DFT results

| formula | symmetry | theory | result |
|---|---|---|---|
| intermetallic CrMn<sub>3</sub>Rh<sub>12</sub> | #123 | r2SCAN | per-atom electron population of the occupied Cr(3d) states 4.9; occupied Cr 3d band centre relative to E<sub>F</sub> -2.31 eV; per-atom electron population of the occupied Mn(3d) states 5.5; occupied Mn 3d band centre relative to E<sub>F</sub> -2.75 eV; per-atom electron population of the occupied Rh(4d) states 8.2; occupied Rh 4d band centre relative to E<sub>F</sub> -2.85 eV |
| calcium iridium bismuth nitride (Ca<sub>2</sub>IrBiN) | #123 | r2SCAN | EFG tensor eigenvalue V<sub>zz</sub> for Ca -1.17 ×10²¹ V/m²; asymmetry parameter of the electric field gradient at Ca 0.32; Ca quadrupolar coupling constant C<sub>Q</sub> (absolute value) 1.15 MHz; highest nuclear quadrupole resonance frequency of calcium 0.244 MHz; EFG tensor eigenvalue V<sub>zz</sub> for Bi 45.2 ×10²¹ V/m²; asymmetry parameter of the electric field gradient at Bi 0.00 |
| Ba2Au7Ga2 | C2/m | r2SCAN | perceptual lightness L* 77; CIELAB red-green coordinate a* 2; colour coordinate b* 3; chroma (C*<sub>ab</sub>) 4 |
| C6H8FeN10O2S2 | C2/c | r2SCAN+rVV10 | Fe atomic magnetic moment μ(Fe) 3.63 μ_B |